Computed values

| formula | space group | case | observed | method | result |
|---|---|---|---|---|---|
| TlAgPuCl6 | #163 | - | - | r²SCAN+rVV10 | unsigned on-site spin magnetic moment (Pu, w/ SOC) 3.70 μB |
| Gd2CuPo2O6(SO4)2 | #2 | - | - | r²SCAN+U | abs(CQ) for Cu 78.2 MHz; position of the highest-frequency peak in the copper NQR spectrum 39.1 MHz; electric field gradient (EFG) Vzz at polonium nuclei -73.9 ×10²¹ V/m²; Po quadrupolar asymmetry parameter ηQ 0.39; electric field gradient (EFG) Vzz at sulfur nuclei -1.16 ×10²¹ V/m²; S quadrupolar asymmetry parameter ηQ 0.39 |
| C21H14N2OS | #2 | - | - | r²SCAN+rVV10 | formation energy per atom 0.0 eV/atom |
| RbMoCl6 | #15 | - | - | r²SCAN+U+rVV10 | μ0M 0.056 T |
| Eu2AlH7 | #15 | 151Eu Mössbauer resonance | - | r2SCAN meta-GGA | ⟨δ⟩ relative to EuF3 -11.8 mm/s |
| KLuBeS3 | #63 | - | - | r²SCAN + spin-orbit coupling | valence-band spin splitting Δv 0.00 meV; coefficient α of the SOC-induced valence-band spin splitting 0.00 eV Å; spin-splitting energy ΔE (CB) 0.00 meV; conduction-band spin-splitting constant α 0.00 eV Å |
| BaPd2InGe | #129 | - | - | r2SCAN meta-GGA | mean Ba Bader volume 25.2 Å³; mean Pd Bader volume 22.8 Å³; mean In Bader volume 22.8 Å³; mean Ge Bader volume 19.3 Å³ |
| Y2CoNi | #38 | - | - | r2SCAN meta-GGA | K0 68 GPa |
| Cu2C4N2H3SCl | #2 | - | - | r²SCAN+rVV10 | bulk modulus divided by modulus of rigidity 2.60; longitudinal speed of sound 3.39 km/s; speed of sound (transverse waves) 1.71 km/s; mean sound speed 1.92 km/s; characteristic Debye temperature Θ 251 K; κL,min 0.73 W/mK |
| ordered GeTe0.2Se0.8 | #12 | - | - | r2SCAN meta-GGA | per-atom electron population of the occupied Ge(4s) states 1.9; centre of gravity of the occupied Ge 4s states with respect to the top of the valence band -7.72 eV; per-atom electron population of the occupied Ge(4p) states 2.0; per-atom electron population of the occupied Te(5s) states 1.7; centre of gravity of the occupied Te 5s states with respect to the top of the valence band -11.95 eV; per-atom electron population of the occupied Te(5p) states 4.1 |
| Gd3MnAlS7 | P63 | - | - | r2SCAN meta-GGA | electric field gradient (EFG) Vzz at gadolinium nuclei -11.2 ×10²¹ V/m²; Gd quadrupolar asymmetry parameter ηQ 0.32; abs(CQ) for Gd 343 MHz; position of the highest-frequency peak in the gadolinium NQR spectrum 174 MHz; electric field gradient (EFG) Vzz at manganese nuclei -0.22 ×10²¹ V/m²; Mn quadrupolar asymmetry parameter ηQ 0.02 |
| Rb3Mg2PaO6 | #12 | - | - | r2SCAN meta-GGA | calculated E_gap 3.6 eV |
| C7H6FNO4 | C2/c | - | - | HSE06 hybrid DFT | calculated minimum direct band gap 4.88 eV; bandgap calculated with spin–orbit coupling (SOC) 4.82 eV |
| InW3Te3 | #176 | - | - | r²SCAN+rVV10 | per-atom electron population of the occupied In(5s) states 1.9; In 5s-band center vs. EF (occupied states) -4.41 eV; per-atom electron population of the occupied In(5p) states 1.1; per-atom electron population of the occupied W(5d) states 5.0; W 5d-band center vs. EF (occupied states) -3.35 eV; per-atom electron population of the occupied Te(5s) states 1.8 |
| CrMo2Se2S4 | #160 | - | - | r²SCAN+rVV10 shifted to the HSE06 gap | real part of the refractive index at 589 nm with the electric field perpendicular to c 4.45; c-axis refractive index at 589 nm 3.46 |
| Y4Pd2Zn5 | #10 | - | - | r2SCAN meta-GGA | unscreened Drude plasma frequency ħω_p 3.74 eV; minimum unscreened plasma energy over polarizations 3.19 eV; energy of the lowest plasmon mode 12.58 eV; quasi-static Q_LSPR (−ε1/ε2) at 633 nm 0.61; solar energy absorption of an opaque layer 34 %; visible light transmission (VLT) through a 10 nm film 34 % |
| KMnPO4·H2O | Pmn21 | - | - | r²SCAN+U | per-atom electron population of the occupied K(3p) states 6.0; centre of gravity of the occupied K 3p states with respect to the top of the valence band -12.48 eV; per-atom electron population of the occupied Mn(3d) states 5.2; centre of gravity of the occupied Mn 3d states with respect to the top of the valence band -2.04 eV; per-atom electron population of the occupied H(1s) states 0.4; centre of gravity of the occupied H 1s states with respect to the top of the valence band -8.44 eV |
| Cs2PuBr4F2 | #2 | - | - | r²SCAN+U | unsigned on-site spin magnetic moment (Pu, w/ SOC) 3.32 μB; net spin moment with SOC 3.87 μB per formula unit |
| Ra2Zn2Sb2O | #194 | - | - | r²SCAN+rVV10 | mean Ra Bader volume 30.8 Å³; mean Zn Bader volume 17.0 Å³; mean Sb Bader volume 41.7 Å³; mean O Bader volume 14.2 Å³ |
| (NH4)2SrFe(CN)6 | #14 | - | - | r²SCAN+rVV10 | me* 7.00 m0 |
| Cr3RhN | #221 | - | - | r2SCAN meta-GGA | electric field gradient (EFG) Vzz at chromium nuclei -5.17 ×10²¹ V/m²; Cr quadrupolar asymmetry parameter ηQ 0.18; abs(CQ) for Cr 18.8 MHz; position of the highest-frequency peak in the chromium NQR spectrum 9.43 MHz; electric field gradient (EFG) Vzz at rhodium nuclei 0.91 ×10²¹ V/m²; Rh quadrupolar asymmetry parameter ηQ 0.00 |
| Nb6RhZn | I4/mmm | - | - | r2SCAN meta-GGA | real permittivity ε′ at 633 nm -5.0; imaginary part of the dielectric constant at a wavelength of 633 nm 31 |
| Fe2TiO5 | #63 | - | density = 4.36 g/cm³ (pseudobrookite) | r²SCAN+U | shear modulus 72.7 GPa; modulus of elasticity 193 GPa; Poisson's ratio ν 0.33; mass per unit volume 4.34 g/cm^3; bulk modulus (K) 188 GPa; universal anisotropy 0.46 |
| LaRh3Zn2 | #191 | - | - | r2SCAN meta-GGA | shortest Rh–Zn distance 2.53 angstrom; shortest La–Zn distance 3.17 angstrom |